DFT results

r²SCAN gives Ba7I2F12 in I4/mmm a magnetic moment of 0.0 μB/atom.